compound & space group & case & functional & remark & result & experiment \\
\hline
BN & - & thin film exposing the (10$\bar{1}$0) face, thickness ~9 Å, Al replacing the outermost B atoms & WC & - & work function 3.92 eV & - \\
SiC & C2/m & (100) surface, 14.9 Å film & PBEsol & - & surface energy 1.49 J/m² & SiC (phase not stated): mean surface energy = 2.8 J/m² (ceramic) \\
Mg2SnGeO6 & R3 & neutral Mg vacancy (site 1 of 2), 40-atom cell & PBE & - & net spin moment of the cell 2 μB; largest spin moment on one atom 0.267 μB & - \\
Ni$_2$GeSi & P2$_1$/m & - & LDA & doubtful: it includes the strain energy of another functional's geometry & energy of formation -0.42 eV per atom & - \\
Sc7AlN8 & Cmmm & neutral Sc vacancy (site 1 of 3), 32-atom cell, from the pure elements & r2SCAN & doubtful: it includes the strain energy of another functional's geometry & defect formation energy 9.96 eV & - \\
In$_2$GaAlN$_4$ & Pm & neutral nitrogen vacancy ($\mathrm{V_{N}}$) (next to 1 Ga and 3 In), supercell of 32 atoms & r2SCAN & - & calculated widest gap near the Fermi level 1.779 eV; calculated gap between filled and empty levels 0.000 eV & - \\
SiGe3 & P-4m2 & P substituting for Si, 1 in 8 & PBE & doubtful: it includes the strain energy of another functional's geometry & substitution energy 0.46 eV & - \\
Bi$_2$InSbS$_2$Te$_4$ & - & two-dimensional structure & PBEsol0 & doubtful & electron affinity 4.09 eV & - \\
ScAlN$_2$ & R$\bar{3}$m & (10$\bar{1}$0) surface, slab thickness = 5.3 Å & r2SCAN & doubtful: it includes the strain energy of another functional's geometry & surface energy 3.10 J/m² & - \\
ZrRuNiSi2 & I-4m2 & neutral Ru vacancy, 25-atom cell & PBE & - & mean outward shift of the defect site's first shell of neighbours -0.214 Å; largest shift of a host atom 0.214 Å & - \\
NiAs-type NiS & - & (11$\bar{2}$0) surface, slab thickness = 3.4 Å & PBEsol & - & work function 4.97 eV & - \\
TaWS$_4$ & P$\bar{6}$m2 & (0001) biaxial strain, ε$_∥$ = +1% & TPSS & doubtful: the average over energy may be far from the value at the Fermi level itself, and can even change the other way & density of states within about 0.4 eV of the Fermi level 0.329 states/eV per atom & - \\
Pb2FeTaO6 & P4/mmm & - & PET-OMat-S (machine-learned potential) & not the ground state & volume 13.2 Å³ per atom & - \\
Bi$_4$O$_4$Cl$_3$Br & Amm2 & - & HSE06 & - & calculated smallest direct gap 3.446 eV & - \\
BiInAsSb & R3m & (11$\bar{2}$0) surface, slab thickness = 6.2 Å & PBEsol & - & mean distance to the nearest neighbour 2.830 Å; distance between the film's outermost nuclei 4.541 Å; shortest distance between two atoms 2.677 Å & - \\
Al$_5$P$_2$As$_3$ & R3m & - & AM05 & - & calculated band gap 1.33 eV & - \\
Ti$_3$NbCN$_3$ & Cm & - & PBEsol & - & volume 9.8 Å³ per atom & - \\
NbWS4 & R3m & neutral S-on-W antisite, 24-atom cell, from the pure elements & PBE+D3(BJ) & - & defect formation energy 5.83 eV & - \\
WGeSi & I4mm & - & MACE-MPA-0 (machine-learned potential) & - & bulk modulus 214 GPa & - \\
wurtzite GaN & P63mc & neutral Ga vacancy, 36-atom cell & PBEsol & - & mean outward shift of the defect site's first shell of neighbours 0.180 Å; largest shift of a host atom 0.218 Å & - \\
Li$_6$SbAsO$_8$ & P2 & - & HSE06 & - & calculated widest gap near the Fermi level 5.116 eV; calculated gap between filled and empty levels 5.116 eV & - \\
SiO$_2$ & I$\bar{4}$m2 & neutral oxygen vacancy ($\mathrm{V_{O}}$) (site 2 of 3), supercell of 30 atoms & PBE0@PBE & - & calculated widest gap near the Fermi level 7.303 eV; calculated gap between filled and empty levels 7.303 eV & undoped SiO2 (quartz, P3121): band gap = 9.0 eV (approximate) \\
HfTiO4 & I-4m2 & - & PBE0 & - & calculated band gap 4.46 eV & HfTiO4 (orthorhombic, Pbcn): optical gap = 3.42 eV (film, annealed, indirect allowed transition, XPS Hf:Ti 0.38:0.62, optical absorption) \\
TaWMo & Fmm2 & (100) surface, slab thickness = 7.9 Å & LDA & - & calculated band gap 0.00 eV & - \\
K$_4$NaCl$_5$ & R$\bar{3}$m & - & PBE & - & volume 30.4 Å³ per atom & - \\
HfTa$_3$ & Cmmm & (010) surface, slab thickness = 9.5 Å & PBE & - & work function 4.42 eV & - \\
PbCdSSe & R3m & - & SevenNet-0 (machine-learned potential) & without LO-TO splitting & top optical phonon 197 cm⁻¹ & - \\
InGaAl4N6 & Cm & - & r2SCAN & - & transverse speed of sound in a polycrystal 4.882 km/s; elastic Debye temperature 719.2 K & - \\
Sc$_3$InGa$_2$N$_6$ & Cm & - & r2SCAN & - & mean electron mass 0.49 electron masses & - \\
Ga$_4$Te$_3$Se & P3m1 & bismuth atom occupying a selenium lattice site ($\mathrm{Bi_{Se}}$), 1/4 substitution & PBEsol+D4+SOC & doubtful: it includes the strain energy of another functional's geometry & substitution energy 1.42 eV & - \\
MgSnI$_5$Br & - & two-dimensional structure & HSE06 & doubtful & electron affinity 5.31 eV & - \\
WSiC$_2$ & P3m1 & (11$\bar{2}$0) surface, slab thickness = 7.7 Å & PBEsol & - & mean distance to the nearest neighbour 1.889 Å; distance between the film's outermost nuclei 6.360 Å; shortest distance between two atoms 1.807 Å & - \\